Calculated properties

| Compound | Space group | Case | Method | Remark | Result |
|---|---|---|---|---|---|
| CsNC | Amm2 | neutral N vacancy (VN), 36-site supercell | DFT-r2SCAN | - | net μ_spin per cell 3 Bohr magnetons; largest on-site spin moment 2.439 Bohr magnetons |
| In3Al4P4As3 | Cm | Te substituting for As (site 3 of 3), 1 in 9 | DFT (LDA) | doubtful | net μ_spin per cell 0.000 Bohr magnetons; largest on-site spin moment 0.000 Bohr magnetons |
| ordered MoS1.5Te0.5 | P3m1 | neutral Mo vacancy (VMo) (next to 3 S and 3 Te), 24-site supercell | PBE+D3(BJ) | doubtful: the moment doesn't fit the electron count, so bands are partly filled on this k-mesh | net μ_spin per cell 0.682 Bohr magnetons; largest on-site spin moment 0.088 Bohr magnetons |
| NbMnLiO4 | P4322 | neutral Li vacancy (VLi), 28-site supercell | PBE+U | - | net μ_spin per cell 19 Bohr magnetons; largest on-site spin moment 4.546 Bohr magnetons |
| ordered In0.6Ga0.4P0.6As0.4 | Cm | neutral Ga vacancy (VGa) (next to 3 As and 1 P), 30-site supercell | DFT-HSE06 | doubtful: the k-mesh, or the interpolation on it, may be too coarse | net μ_spin per cell 0.009 Bohr magnetons; largest on-site spin moment 0.058 Bohr magnetons |
| ordered Sn0.5Si0.5O2 | C2221 | O-site P (PO) (site 1 of 2), substitution level 1/16 | DFT-r2SCAN | - | net μ_spin per cell 1 Bohr magnetons; largest on-site spin moment 0.381 Bohr magnetons |
| Ba2LiOsO6 | Fm-3m | Sr substituting for Ba, 12.5% Sr | DFT-PBEsol | - | net μ_spin per cell 0.000 Bohr magnetons; largest on-site spin moment 0.000 Bohr magnetons |
| ZrGeSi4N8 | C2/m | neutral Zr vacancy (VZr), 56-site supercell | PW91 | doubtful: the moment doesn't fit the electron count, so bands are partly filled on this k-mesh | net μ_spin per cell 3.6 Bohr magnetons; largest on-site spin moment 0.497 Bohr magnetons |
| V2Bi2O7Cl | P1 | middle impurity pair | DFT-PBEsol | - | net μ_spin per cell 2 Bohr magnetons; largest on-site spin moment 0.640 Bohr magnetons; pair interaction energy (negative = attractive) 0.015 eV |
| AlAgCs2Cl6 | Fm-3m | neutral Ag vacancy (VAg), 40-site supercell | DFT-PBEsol | doubtful | net μ_spin per cell 0.447 Bohr magnetons; largest on-site spin moment 0.062 Bohr magnetons |
| tetragonal VLaO4 | - | O-site N (N_O), with 4.17% nitrogen | DFT-r2SCAN | - | net μ_spin per cell 1 Bohr magnetons; largest on-site spin moment 0.564 Bohr magnetons |
| Ti2BiNaO6 | C2/m | O-site F (FO) (3-fold site), substitution level 1/18 | PBE+U | - | net μ_spin per cell 1 Bohr magnetons; largest on-site spin moment 0.567 Bohr magnetons |
| Cr2InAgO8 | I-4 | neutral H interstitial defect (H_i), 24-site supercell | PBE+U | doubtful | net μ_spin per cell 1 Bohr magnetons; largest on-site spin moment 1.076 Bohr magnetons |
| TaScO4 | Pc | O-site N (NO) (site 1 of 4), with 12.5% nitrogen | r2SCAN+rVV10 | - | net μ_spin per cell 1 Bohr magnetons; largest on-site spin moment 0.546 Bohr magnetons |
| NbTaO5 | Pm | neutral O vacancy (VO) (site 5 of 5), 28-site supercell | DFT-PBEsol | doubtful: the moment doesn't fit the electron count, so bands are partly filled on this k-mesh | net μ_spin per cell 1.032 Bohr magnetons; largest on-site spin moment 0.411 Bohr magnetons |
| ordered Hf0.5Zr0.5O2 | Pc | O-site F (FO) (site 4 of 4), with 12.5% fluorine | WC | doubtful | net μ_spin per cell 0.216 Bohr magnetons; largest on-site spin moment 0.050 Bohr magnetons |
| HfSiC2 | R3m | Si-site Sb (SbSi), +2.25% biaxial strain in the (0001) plane (indexed on the ordered cell), 1 in 7 | DFT-PBE | doubtful | net μ_spin per cell 0.997 Bohr magnetons |
| YSc2InN4 | R3m | neutral Y vacancy, 32-atom cell | DFT-PBEsol | doubtful | net μ_spin per cell 0.433 Bohr magnetons; largest on-site spin moment 0.125 Bohr magnetons |
| LuRbSe2 | R-3m | neutral Lu vacancy (VLu), 28-site supercell | PBE+D3(BJ) | doubtful: the moment doesn't fit the electron count, so bands are partly filled on this k-mesh | net μ_spin per cell 2.135 Bohr magnetons; largest on-site spin moment 0.306 Bohr magnetons |
| InGaAl2O6 | R3 | neutral Al vacancy (site 1 of 2), 40-atom cell | LAK | - | net μ_spin per cell 3 Bohr magnetons; largest on-site spin moment 0.427 Bohr magnetons |
| Zn3S2Se | Cm | Se-site P (PSe) (site 2 of 2), substitution level 1/6 | DFT-PBE | doubtful | net μ_spin per cell 0.241 Bohr magnetons; largest on-site spin moment 0.045 Bohr magnetons |
| ordered HfS0.25Se1.75 | P1 | Se-site Sb (SbSe) (site 5 of 7), substitution level 1/14 | PBE+D3(BJ) | doubtful | net μ_spin per cell 0.446 Bohr magnetons; largest on-site spin moment 0.092 Bohr magnetons |
| Ga6P5As | Cm | neutral Ga vacancy (VGa) (site 6 of 6), 36-site supercell | DFT-r2SCAN | doubtful | net μ_spin per cell 0.331 Bohr magnetons; largest on-site spin moment 0.038 Bohr magnetons |
| B2CSe | R3m | neutral B vacancy (VB) (3-fold site), 28-site supercell | r2SCAN+rVV10 | - | net μ_spin per cell 1 Bohr magnetons; largest on-site spin moment 0.170 Bohr magnetons |